{"compound": "3R-copper scandium oxide", "method": "r2SCAN", "rms displacement of Cu along c at 298 K [Å]": 0.066, "rms displacement of Cu perpendicular to c at 298 K [Å]": 0.140, "rms displacement of Sc along c at 298 K [Å]": 0.094, "rms displacement of Sc perpendicular to c at 298 K [Å]": 0.064, "rms displacement of O along c at 298 K [Å]": 0.070, "rms displacement of O perpendicular to c at 298 K [Å]": 0.080}
{"compound": "hexagonal GePdTi", "space_group": "P-62m", "method": "r2SCAN", "Ti phonon band center [1/cm]": 196, "Pd phonon band center [1/cm]": 133, "Ge phonon band center [1/cm]": 192}
{"compound": "monoclinic ordered Mg0.5Cd0.5Te0.25Se0.75", "space_group": "C2", "method": "r2SCAN+rVV10 and r2SCAN", "electron Fröhlich parameter α_e": 0.587, "conduction-band polaron binding energy [meV]": 17, "electron polaron effective mass [m_0]": 0.19, "α_h": 1.23, "polaronic binding energy of a hole [meV]": 36, "average ħω_LO [meV]": 29}
{"compound": "orthorhombic Ge4Y5", "space_group": "Cmce", "system": "at 300 K", "method": "r2SCAN", "remark": "metallic, and in good metals electrons carry most of the heat; the lattice part leaves out scattering by electrons, so may be too high", "Wiedemann–Franz electronic thermal conductivity at room temperature [W/(m·K)]": 6.7, "κ_L ∥ a (within one 100 nm grain) [W/(m·K)]": 1.7, "b-axis κ_ph within one 100 nm crystallite [W/(m·K)]": 1.8, "intragrain lattice thermal conductivity along c for a grain size of 100 nm [W/(m·K)]": 2.0}
{"compound": "orthorhombic Mo2N6Sr3", "space_group": "Imm2", "method": "r2SCAN + spin-orbit coupling", "remark": "The undoped crystal's own electrons and holes change the coefficient by 10 μV/K or more up to 10¹⁸ per cm³ at 900 K, and the second set's often at heavier doping and lower temperature too. Those values hang on the gap, and on giving electrons and holes the same relaxation time. r2SCAN usually makes a gap too narrow. HSE06 gives these bands a gap of 2.00 eV", "intrinsic thermopower at 900 K with a scattering rate proportional to the density of states [uV/K]": -756}
{"compound": "hexagonal CuGeHo3S7", "space_group": "P6_3", "method": "r2SCAN", "average ħω_LO [meV]": 31}
{"compound": "LiMgPO4", "space_group": "Pnma", "system": "at 300 K", "method": "r2SCAN", "frequency at 50% cumulative lattice thermal conductivity [1/cm]": 99, "frequency at 90% cumulative lattice thermal conductivity [1/cm]": 194}
{"compound": "triclinic CrF6Si", "space_group": "P-1", "system": "at 300 K", "method": "r2SCAN+U", "frequency at 50% cumulative lattice thermal conductivity [1/cm]": 65, "frequency at 90% cumulative lattice thermal conductivity [1/cm]": 339}
{"compound": "orthorhombic Fe3MnO5", "space_group": "Cmcm", "method": "r2SCAN+U", "Mn RMS displacement per axis at 298 K [Å]": 0.089, "Fe RMS displacement per axis at 298 K [Å]": 0.070, "O RMS displacement per axis at 298 K [Å]": 0.076}
{"compound": "trigonal O9RuSr3Ti2", "space_group": "P-3m1", "method": "r2SCAN", "pressure coefficient of the highest-frequency mode [cm-1/GPa]": 7.0, "Grüneisen parameter of the highest-frequency mode": 1.66, "lowest mode Grüneisen parameter γ_i, excluding modes below 50 cm-1": -0.5, "bulk modulus B [GPa]": 191}
{"compound": "rhombohedral AgF6Ni", "space_group": "R-3", "method": "r2SCAN+U", "Ag RMS displacement per axis at 298 K [Å]": 0.086, "Ni RMS displacement per axis at 298 K [Å]": 0.085, "F RMS displacement per axis at 298 K [Å]": 0.119}
{"compound": "monoclinic BCuSSe", "space_group": "Cc", "system": "free holes", "method": "HSE06 + spin-orbit coupling", "Seebeck coefficient S at T = 900 K and doping concentration 1e+18 cm⁻³ [uV/K]": 626, "Seebeck coefficient S at T = 900 K and doping concentration 1e+19 cm⁻³ [uV/K]": 429, "Seebeck coefficient S at T = 900 K and doping concentration 1e+20 cm⁻³ [uV/K]": 248, "Seebeck coefficient S at T = 900 K and doping concentration 1e+21 cm⁻³ [uV/K]": 126}
{"compound": "chalcopyrite AgInS2", "space_group": "I-42d", "method": "r2SCAN", "hole Fröhlich mass [m_0]": 0.61, "electron Fröhlich mass [m_0]": 0.13}
{"compound": "KBi2CuS4", "space_group": "Cmc21", "method": "r2SCAN", "remark": "signs depend on the cell's orientation", "electronic contribution to the electro-optic coefficient r33 [pm/V]": 4.73, "electronic contribution to the electro-optic coefficient r23 [pm/V]": 0.41, "electronic contribution to the electro-optic coefficient r51 [pm/V]": -0.21, "electronic contribution to the electro-optic coefficient r42 [pm/V]": 0.36, "electronic contribution to the electro-optic coefficient r13 [pm/V]": -0.19}
{"compound": "orthorhombic ordered Mg0.75Cd0.25O", "space_group": "Pmn2_1", "method": "r2SCAN", "peak center of the strongest Raman line [1/cm]": 379, "percent of the area under the Raman spectrum due to the strongest band": 17, "Raman efficiency dS/dΩ of the most intense line [×10⁻⁹ per cm per sr]": 19, "Raman efficiency summed over all modes [×10⁻⁹ per cm per sr]": 120, "⟨ε_∞⟩": 3.28}
{"compound": "tetragonal AsO4Ru", "space_group": "I4_1md", "method": "PBEsol+U", "max. longitudinal piezo coefficient e [C/m2]": 0.11, "largest longitudinal piezoelectric modulus d [pC/N]": 0.5, "maximum piezoelectric strain constant in shear [pC/N]": 1.2, "absolute value of the hydrostatic piezoelectric charge coefficient [pC/N]": 0.1, "longitudinal piezoelectric g constant maximised over direction [mV m/N]": 2.7, "maximum piezoelectric coupling k² for the thickness mode [%]": 0.0}
{"compound": "ZnIr2S4", "space_group": "Fd-3m", "system": "at 300 K", "method": "r2SCAN", "cutoff frequency for 50% of the phonon heat transport in 100 nm grains [1/cm]": 75, "cutoff frequency for 90% of the phonon heat transport in 100 nm grains [1/cm]": 152}
{"compound": "pyrochlore yttrium zirconate", "system": "free holes", "method": "HSE06 + spin-orbit coupling", "Seebeck coefficient S at T = 900 K and doping concentration 1e+18 cm⁻³ [uV/K]": 828, "Seebeck coefficient S at T = 900 K and doping concentration 1e+19 cm⁻³ [uV/K]": 630, "Seebeck coefficient S at T = 900 K and doping concentration 1e+20 cm⁻³ [uV/K]": 431, "Seebeck coefficient S at T = 900 K and doping concentration 1e+21 cm⁻³ [uV/K]": 232}
{"compound": "orthorhombic La2Ni2Zn", "space_group": "Immm", "method": "r2SCAN", "temperature coefficient of resistivity at room temperature [% per K]": 0.34, "electrical resistivity at 77 K [uOhm cm]": 17, "ρ_wire (8 nm, 300 K, best of three axes) [uOhm cm]": 69, "current-weighted average electron MFP ⟨ℓ⟩ at room temperature [nm]": 2.5, "transport relaxation time τ_tr (Drude model, 300 K) [fs]": 5.4, "Wiedemann–Franz electronic thermal conductivity at room temperature [W/(m·K)]": 9.3}
{"compound": "Ca3Te2Se", "space_group": "Immm", "method": "r2SCAN + spin-orbit coupling", "intrinsic S_aa(900 K) [uV/K]": -69, "Seebeck tensor component S_bb at 900 K without doping [uV/K]": -382, "thermopower S (undoped, c direction, 900 K) [uV/K]": -300}
{"compound": "monoclinic Ba3CoO4", "space_group": "C2/c", "method": "r2SCAN+U", "energy above the convex hull [meV/atom]": 17, "mass density [g/cc]": 5.96}
{"compound": "rhombohedral AgBS2", "space_group": "R3c", "method": "r2SCAN", "Ag RMS displacement per axis at 298 K [Å]": 0.206, "B RMS displacement per axis at 298 K [Å]": 0.138, "S RMS displacement per axis at 298 K [Å]": 0.156}
{"compound": "monoclinic ordered AgGaTe0.5Se1.5", "space_group": "C2", "system": "at 300 K", "method": "r2SCAN+rVV10", "cutoff frequency for 50% of the phonon heat transport in 100 nm grains [1/cm]": 39, "cutoff frequency for 90% of the phonon heat transport in 100 nm grains [1/cm]": 100}
{"compound": "monoclinic MnN2Sr", "space_group": "P2_1/c", "system": "at 300 K", "method": "r2SCAN", "lattice thermal conductivity (k_L) [W/(m·K)]": 2.5, "κ_lat without phonon-isotope scattering [W/(m·K)]": 2.5, "lattice thermal conductivity of a polycrystal with 100 nm grains [W/(m·K)]": 2.0, "lattice thermal diffusivity α_L [mm²/s]": 1.1, "C_V [MJ/(m³ K)]": 2.30, "specific-heat-weighted anharmonic phonon linewidth in percent of frequency": 3.2}
{"compound": "tetragonal Cu2LaO2Te2Y", "space_group": "P4mm", "method": "r2SCAN", "remark": "signs depend on the cell's orientation", "EO coefficient r13 [pm/V]": 1.48, "EO coefficient r33 [pm/V]": -0.72, "EO coefficient r51 [pm/V]": -0.31}
{"compound": "orthorhombic Dy3GaO6", "space_group": "Cmc2_1", "method": "r2SCAN", "remark": "signs depend on the cell's orientation", "e15 component of the piezoelectric stress tensor [C/m2]": 0.34, "e24 component of the piezoelectric stress tensor [C/m2]": 0.22, "e31 component of the piezoelectric stress tensor [C/m2]": -0.03, "e32 component of the piezoelectric stress tensor [C/m2]": -0.18, "e33 component of the piezoelectric stress tensor [C/m2]": 0.25}
{"compound": "Sr(OH)2·H2O", "space_group": "Pmc21", "method": "r2SCAN and r2SCAN+rVV10", "optical permittivity ε_opt": 2.61, "vibrational part of the static dielectric constant": 4.42, "refractive index n": 1.61, "birefringence Δn": 0.047, "sub-gap reflectivity R": 0.055, "electronic polarizability [Å³ per formula unit]": 6.11}
{"compound": "monoclinic O6TiVY2", "space_group": "P2_1/c", "method": "r2SCAN+U", "root-mean-square displacement of vanadium atoms along a at 298 K [Å]": 0.059, "root mean square displacement (RMSD) of V along the crystallographic b axis at 298 K [Å]": 0.057, "rms displacement of V along c at 298 K [Å]": 0.058, "root-mean-square displacement of oxygen atoms along a at 298 K [Å]": 0.076, "root mean square displacement (RMSD) of O along the crystallographic b axis at 298 K [Å]": 0.074, "rms displacement of O along c at 298 K [Å]": 0.079}
{"compound": "orthorhombic HfO2 (hafnium(IV) oxide)", "space_group": "Pca2_1", "system": "free holes", "method": "r2SCAN + spin-orbit coupling", "maximum PF/τ at room temperature [×10¹⁰ W/(m K² s)]": 14, "maximum PF/τ at 600 K [×10¹⁰ W/(m K² s)]": 35, "maximum PF/τ at 900 K [×10¹⁰ W/(m K² s)]": 48}
{"compound": "rhombohedral P2S8Sr3", "space_group": "R-3c", "method": "r2SCAN+rVV10", "remark": "without LO-TO splitting", "ω_max(Γ) [1/cm]": 567}
{"compound": "orthorhombic CuHfS4Sc", "space_group": "Imma", "method": "r2SCAN + spin-orbit coupling", "remark": "The undoped crystal's own electrons and holes change the coefficient by 10 μV/K or more up to 10¹⁸ per cm³ at 300 K, up to 10¹⁹ at 600 K and up to 10²⁰ at 900 K, and the second set's often at heavier doping and lower temperature too. Those values, of which some even have their sign reversed, hang on the gap, and on giving electrons and holes the same relaxation time. r2SCAN usually makes a gap too narrow. HSE06 gives these bands a gap of 0.89 eV", "σ_aa/τ at zero doping and T = 300 K [×10¹⁸ per Ω m s]": 0.034, "σ_aa/τ at zero doping and T = 600 K [×10¹⁸ per Ω m s]": 0.55, "σ_aa/τ at zero doping and T = 900 K [×10¹⁸ per Ω m s]": 1.8, "ratio of b-axis electrical conductivity to relaxation time at room temperature without doping [×10¹⁸ per Ω m s]": 0.035, "ratio of b-axis electrical conductivity to relaxation time at 600 K without doping [×10¹⁸ per Ω m s]": 0.61, "ratio of b-axis electrical conductivity to relaxation time at 900 K without doping [×10¹⁸ per Ω m s]": 2.0}
{"compound": "tetragonal Ag3AsSe4", "space_group": "I-42m", "system": "CB electrons", "method": "r2SCAN + spin-orbit coupling", "remark": "The undoped crystal's own electrons and holes change the coefficient by 10 μV/K or more up to 10¹⁸ per cm³ at 300 K, up to 10¹⁹ at 600 K and up to 10²⁰ at 900 K, and the second set's often at heavier doping and lower temperature too. Those values hang on the gap, and on giving electrons and holes the same relaxation time. r2SCAN usually makes a gap too narrow. HSE06 gives these bands a gap of 0.56 eV", "Seebeck coefficient S at T = 600 K and doping concentration 1e+18 cm⁻³ [uV/K]": -65, "Seebeck coefficient S at T = 600 K and doping concentration 1e+19 cm⁻³ [uV/K]": -107, "Seebeck coefficient S at T = 600 K and doping concentration 1e+20 cm⁻³ [uV/K]": -119}